First-principles data

GGA-PBE gives Zr2TiSiO8 (space group I-4m2) a static permittivity of 18.6.

GGA-PBEsol predicts that LaYCl6 (space group P-6) has a static permittivity of 9.4.